First-principles data

1. RuPtAl2 (space group P4/mmm, tetragonal): PET-OMat-S (machine-learned potential) lowest zone-centre optic mode frequency (negative when imaginary) 131.2 cm-1
2. SrAg6Si2 (space group P4/mmm): PET-OMAD-S (machine-learned potential) lowest zone-centre optic mode frequency (negative when imaginary) 66.22 cm-1
3. ZrPdPtTl (space group F-43m, cubic): SevenNet-0 (machine-learned potential) lowest zone-centre optic mode frequency (negative when imaginary) 48.49 cm-1
4. H2CdF4 (space group C2/m): r2SCAN+D3(BJ) (remark: doubtful) lowest zone-centre optic mode frequency (negative when imaginary) 94.99 cm-1
5. C2H8ClNOPb (space group P-1, triclinic): HSE06+D3(BJ) lowest zone-centre optic mode frequency (negative when imaginary) 24.66 cm-1
6. Ag2AlSbSe4 (space group Cmme, orthorhombic): PET-MAD-S 1.6 (machine-learned potential) lowest zone-centre optic mode frequency (negative when imaginary) -161.4 cm-1
7. MgIn2 (space group I4/mmm, tetragonal), +4.5% uniaxial deformation along [110], cell otherwise fixed: vdW-DF-cx lowest zone-centre optic mode frequency (negative when imaginary) 40.92 cm-1
8. TiNi2Ga (space group P4/mmm), on the lattice of TiNi2Al: GGA-PBEsol lowest zone-centre optic mode frequency (negative when imaginary) 138.7 cm-1
9. KCdCl2Br (space group P4/mmm, tetragonal): PET-OMAD-S+D3(BJ) (machine-learned potential) lowest zone-centre optic mode frequency (negative when imaginary) -48.54 cm-1
10. Ga2TeSe (space group P63mc, hexagonal), ε_biax = -1.6% in the (0001) plane: rev-vdW-DF2 lowest zone-centre optic mode frequency (negative when imaginary) 13.64 cm-1
11. Ga4NPSb2 (space group R3m): PET-MAD-S 1.6 (machine-learned potential) lowest zone-centre optic mode frequency (negative when imaginary) 36.96 cm-1
12. Nb3Ru4Ni (space group I4/mmm, tetragonal): PET-OMat-S (machine-learned potential) lowest zone-centre optic mode frequency (negative when imaginary) -59.07 cm-1